dielectric-dependent r2SCAN hybrid on r2SCAN geometries run on BAs in F-43m, perfect screw dislocation, Burgers vector 1/2⟨110⟩, line along ⟨110⟩, core structure: shuffle set, in the middle of a six-membered ring, dipole array with cores 17 Å apart (remark: not checked against measurements) finished: line energy (core and elastic parts) = 1.792 eV/Å
HSE06 on r2SCAN geometries run on GaAs in F-43m, 30° Shockley partial dislocation, Burgers vector 1/6⟨112⟩, line along ⟨110⟩, glide plane (111), core structure: glide set, with its core atoms paired along the line, dipole array with cores 19 Å apart (remark: not checked against measurements) finished: line energy (core, elastic and stacking fault parts, mean of the As and Ga cores) = 0.394 eV/Å
dielectric-dependent r2SCAN hybrid on r2SCAN geometries run on AlP in F-43m, 30° Shockley partial dislocation, Burgers vector 1/6⟨112⟩, line along ⟨110⟩, glide plane (111), core structure: glide set, with its core atoms paired along the line, dipole array with cores 19 Å apart (remark: not checked against measurements) finished: line energy (core, elastic and stacking fault parts, mean of the Al and P cores) = 0.472 eV/Å
dielectric-dependent r2SCAN hybrid on r2SCAN geometries run on GaSb in F-43m, vacancy Frank partial, b = 1/3⟨111⟩, line direction ⟨110⟩, stacking fault on (111), lowest-energy core structure found, dislocation dipole array with core separation 18 Å (remark: not checked against measurements; a split core, whose energy depends on the cell) finished: line energy (core, elastic and stacking fault parts, mean of the Ga and Sb cores) = 0.718 eV/Å
dielectric-dependent r2SCAN hybrid on r2SCAN geometries run on GaN in P6_3mc, 1/6⟨20-23⟩ partial dislocation, Burgers vector 1/6⟨2-203⟩, line along ⟨11-20⟩, fault plane (0001), core structure: 5/7 ring, with every atom fourfold, dipole array with cores 16 Å apart (remark: not checked against measurements) finished: line energy (core, elastic and stacking fault parts, mean of the Ga and N cores) = 2.182 eV/Å
HSE06 on r2SCAN geometries run on AlSb in F-43m, extrinsic Frank partial, b = 1/3⟨111⟩, line direction ⟨110⟩, stacking fault on (111), lowest-energy core structure found, dislocation dipole array with core separation 23 Å (remark: not checked against measurements; a split core, whose energy depends on the cell) finished: line energy (core, elastic and stacking fault parts, mean of the Al and Sb cores) = 0.823 eV/Å
dielectric-dependent r2SCAN hybrid on r2SCAN geometries run on Si in Fd-3m, undissociated screw dislocation, Burgers vector 1/2⟨110⟩, line along ⟨110⟩, core structure: shuffle set, in the middle of a six-membered ring, dipole array with cores 19 Å apart (remark: not checked against measurements) finished: line energy (core and elastic parts) = 1.125 eV/Å
r2SCAN on PBEsol geometries run on Au in Fm-3m, 1/2⟨110⟩ 60-degree dislocation, b ∥ ⟨110⟩ with b = 1/2⟨110⟩, ξ ∥ ⟨110⟩, (111) glide plane, periodic array of dipoles with cores spaced 22 Å (remark: not checked against measurements) finished: line energy (core and elastic parts) = 0.257 eV/Å